Q: What does SevenNet-0 (machine-learned potential) give for nickel (Ni) [Fd-3m, No. 227] (at 4.5 GPa)?
A: The relative enthalpy ΔH (vs. HCP) is 227.1 meV/atom.